DFT-PBE run on O₁₃Pb₄Sb₂Ti₂ in Imm2, #44, +1.5% biaxial strain in the (100) plane finished: energy relative to the unstrained cell = 4.097 meV/atom, mean in-plane stress, positive in tension = 3.281 GPa
DFT-PBE run on GeSe₄Sn, ultrathin sheet finished: ionization energy = 5.82 eV
PET-OMat-S (machine-learned potential) run on As₃Cr₂Hg₄I₃ in Pm, #6, -1.5% biaxial strain in the (100) plane finished: volume = 32.7 Å³/atom
DFT-PBEsol run on Mg₂Y in Fd3̄m, #227 finished: density = 3.007 g/cm³, mean distance to the nearest neighbour = 3.167 Å, lattice constant a = 8.469 Å, mean distance from the Y site to its 16 nearest neighbours = 3.550 Å
DFT (r2SCAN) run on ReS₂SnTe₂ in Imm2, #44 finished: lattice constant a = 6.919 Å, lattice constant b = 8.489 Å, lattice constant c = 11.44 Å, density = 6.174 g/cm³, mean distance to the nearest neighbour = 2.535 Å, shortest distance from Te to its first shell of neighbours = 2.750 Å
PBE+D3(BJ) run on Sb₄SeTe₅ in R3̄m, #166, -1.5% biaxial strain in the (001) plane finished: lattice constant a = 4.169 Å, lattice constant c = 60.03 Å, density = 6.640 g/cm³, mean distance to the nearest neighbour = 2.998 Å, shortest distance from Te to its first shell of neighbours = 2.981 Å, longest distance from Te to its first shell of neighbours = 3.133 Å
PET-OMat-S (machine-learned potential) run on FeIr in R3̄m, #166, -1.5% biaxial strain in the (0001) plane finished: energy relative to the unstrained cell = 12.41 meV/atom, mean in-plane stress, positive in tension = -10.85 GPa
PET-OMAD-S (machine-learned potential) run on AlGaP₂ in P3m1, #156, on the lattice of GaAlAs2 finished: elastic constant C44 = 35.29 GPa
DFT (LDA) run on AlGa₃N₄ in Pm, #6, Pm order with 42% unlike pairs (remark: doubtful: it includes the strain energy of another functional's geometry) finished: energy relative to the Pm order with 38% unlike pairs = 0.220 meV/atom
MACE-MPA-0 (machine-learned potential) run on MgO₃Os in R3̄, #148 finished: lowest optical phonon at the zone centre (negative if imaginary) = -80.42 cm⁻¹
DFT (r2SCAN) run on hcp Ir in P63/mmc finished: elastic constant C13 = 255.0 GPa, elastic constant C33 = 641.1 GPa, elastic constant C44 = 103.5 GPa, Poisson's ratio (Hill average) = 0.319, longitudinal speed of sound in a polycrystal = 5.125 km/s, transverse speed of sound in a polycrystal = 2.645 km/s; vs lab value: Ir (cubic, Fm-3m): longitudinal speed of sound 5.416 km/s (0 K); Ir (fcc, Fm-3m): Poisson's ratio 0.26 (293 K), transverse speed of sound 3.05 km/s
TASK run on SSeZn₂ in P3m1, #156 finished: computed band gap = 3.20 eV
DFT (r2SCAN) run on In₄S₂SeTe, ultrathin sheet, +2% uniaxial strain in its plane, at right angles to a shortest lattice vector, other dimensions held finished: mean electron mass = 0.22 m_e
DFT-PBE run on FeB-type hafnium monosilicide finished: density of states within about 0.4 eV of the Fermi level = 0.270 states/eV per atom
DFT-PBEsol run on zirconium nitride (ZrN) in Fm3̄m, #225, on the lattice of NbN finished: density of states within about 0.2 eV of the Fermi level = 0.295 states/eV per atom, mean Fermi velocity = 11.14 10⁵ m/s
DFT-PBE run on Ge₃N₈Si₃ in Imm2, #44, +2% biaxial strain in the (001) plane, other dimensions held finished: hole mass (harmonic mean over directions) = 0.753 m_e, energy relative to the unstrained cell = 12.47 meV/atom, mean in-plane stress, positive in tension = 10.49 GPa